Calculated properties

[a search for hops corrected in HSE06 (with a learned potential, which alone relaxed some or all structures)] reidite (ZrSiO4) (space group I41/a), ion: Cu, by: interstitial, directions: 1: copper interstitial migration energy along the most favorable pathway (HSE06) = 0.77 eV
[HSE06 (on a learned potential's structures, which DFT didn't relax again where its forces were small, with any size correction from that potential's own relaxations, and in HSE06's lattice)] Mn3V2O8 (space group P4332), ion: Cu, by: interstitial, directions: 1: copper interstitial migration energy along the most favorable pathway (HSE06) = 1.55 eV
[a search for hops corrected in HSE06 (with a learned potential, which alone relaxed some or all structures)] CoAlO3 (space group R-3), ion: Cu, by: interstitial, directions: 1: copper interstitial migration energy along the most favorable pathway (HSE06) = 3.17 eV
[a search for hops corrected in HSE06 (with a learned potential, which alone relaxed some or all structures)] ilmenite-type MgGeO3 (space group R-3), ion: Cu, by: interstitial, directions: 1: copper interstitial migration energy along the most favorable pathway (HSE06) = 0.92 eV
[HSE06 (on a learned potential's structures, which DFT didn't relax again where its forces were small, with any size correction from that potential's own relaxations, and in HSE06's lattice)] Ca9Sc2O12 (space group Cmcm): copper interstitial migration energy along the most favorable pathway (HSE06) = 1.71 eV
[HSE06 (on a learned potential's structures, which DFT didn't relax again where its forces were small, with any size correction from that potential's own relaxations, and in HSE06's lattice)] calcium ferrite-type CaAl2O4 (space group Pnma), ion: Cu, by: interstitial, directions: 1: copper interstitial migration energy along the most favorable pathway (HSE06) = 0.15 eV
[HSE06 (on a learned potential's structures, which DFT didn't relax again where its forces were small, with any size correction from that potential's own relaxations, and in HSE06's lattice)] Ca9La2O12 (space group P-3m1), ion: Cu, by: interstitial, directions: 1: copper interstitial migration energy along the most favorable pathway (HSE06) = 4.68 eV
[HSE06 (on a learned potential's structures, which DFT didn't relax again where its forces were small, with any size correction from that potential's own relaxations, and in HSE06's lattice)] Ca2Nd2Mn2O9 (space group P321): copper interstitial migration energy along the most favorable pathway (HSE06) = 2.22 eV
[a search for hops corrected in HSE06 (with a learned potential, which alone relaxed some or all structures)] ordered Hf0.5Zr0.5O2 (space group P21), ion: Cu, by: interstitial, directions: 1 (remark: here with no correction for the supercell's size): copper interstitial migration energy along the most favorable pathway (HSE06) = 1.03 eV
[HSE06 (on a learned potential's structures, which DFT didn't relax again where its forces were small, with any size correction from that potential's own relaxations, and in HSE06's lattice)] Ni6Al2O9 (space group P-31m), ion: Cu, by: interstitial, directions: 1: copper interstitial migration energy along the most favorable pathway (HSE06) = 4.28 eV
[HSE06 (on a learned potential's structures, which DFT didn't relax again where its forces were small, with any size correction from that potential's own relaxations, and in HSE06's lattice)] GaCr3O6 (space group I41/amd), ion: Cu, by: interstitial, directions: 1: copper interstitial migration energy along the most favorable pathway (HSE06) = 5.17 eV
[a search for hops corrected in HSE06 (with a learned potential, which alone relaxed some or all structures)] vaterite LuBO3 (space group C2/c), ion: Cu, by: interstitial, directions: 1: copper interstitial migration energy along the most favorable pathway (HSE06) = 1.61 eV
[HSE06 (on a learned potential's structures, which DFT didn't relax again where its forces were small, with any size correction from that potential's own relaxations, and in HSEsol's lattice)] Sr2Sb2O7 (space group Fd-3m), ion: Cu, by: interstitial, directions: 1: copper interstitial migration energy along the most favorable pathway (HSE06) = 2.37 eV
[HSE06 (on a learned potential's structures, which DFT didn't relax again where its forces were small, with any size correction from that potential's own relaxations, and in HSE06's lattice)] La2MgO4 (space group Pbam), ion: Cu, by: interstitial, directions: 1: copper interstitial migration energy along the most favorable pathway (HSE06) = 0.99 eV
[HSE06 (on a learned potential's structures, which DFT didn't relax again where its forces were small, with any size correction from that potential's own relaxations, and in HSE06's lattice)] GaCr2RhO6 (space group C2/c), ion: Cu, by: interstitial, directions: 1: copper interstitial migration energy along the most favorable pathway (HSE06) = 2.09 eV
[HSE06 (on a learned potential's structures, which DFT didn't relax again where its forces were small, with any size correction from that potential's own relaxations, and in HSE06's lattice)] Ca6GeO8 (space group Fm-3m), ion: Cu, by: interstitial, directions: 1: copper interstitial migration energy along the most favorable pathway (HSE06) = 3.50 eV
[HSE06 (on a learned potential's structures, which DFT didn't relax again where its forces were small, with any size correction from that potential's own relaxations, and in HSE06's lattice)] Ac2Zr2O7 (space group P21) (remark: here with no correction for the supercell's size): copper interstitial migration energy along the most favorable pathway (HSE06) = 0.45 eV
[a search for hops corrected in HSE06 (with a learned potential, which alone relaxed some or all structures)] HfZr2O6 (space group P42/nmc), ion: Cu, by: interstitial, directions: 1: copper interstitial migration energy along the most favorable pathway (HSE06) = 1.35 eV
[a search for hops corrected in HSE06 (with a learned potential, which alone relaxed some or all structures)] Rh2Th2O7 (space group Fd-3m), ion: Cu, by: interstitial, directions: 1: copper interstitial migration energy along the most favorable pathway (HSE06) = 1.35 eV
[a search for hops corrected in HSE06 (with a learned potential, which alone relaxed some or all structures)] Mg3Ge3V2O12 (space group I212121), ion: Cu, by: interstitial, directions: 1: copper interstitial migration energy along the most favorable pathway (HSE06) = 3.17 eV
[HSE06 (on a learned potential's structures, which DFT didn't relax again where its forces were small, with any size correction from that potential's own relaxations, and in HSE06's lattice)] olivine-type LiScSiO4, ion: Cu, by: interstitial, directions: 1: copper interstitial migration energy along the most favorable pathway (HSE06) = 1.40 eV
[HSE06 (on a learned potential's structures, which DFT didn't relax again where its forces were small, with any size correction from that potential's own relaxations, and in HSE06's lattice)] CrRhO3 (space group R-3), ion: Cu, by: interstitial, directions: 1: copper interstitial migration energy along the most favorable pathway (HSE06) = 2.91 eV
[a search for hops corrected in HSE06 (with a learned potential, which alone relaxed some or all structures)] Ni7Ga2O10 (space group P1), ion: Cu, by: interstitial, directions: 1: copper interstitial migration energy along the most favorable pathway (HSE06) = 4.13 eV
[HSE06 (on a learned potential's structures, which DFT didn't relax again where its forces were small, with any size correction from that potential's own relaxations, and in HSE06's lattice)] Si11C13 (space group Cm), ion: Cu, by: interstitial, directions: 1 (remark: here with no correction for the supercell's size): copper interstitial migration energy along the most favorable pathway (HSE06) = 1.80 eV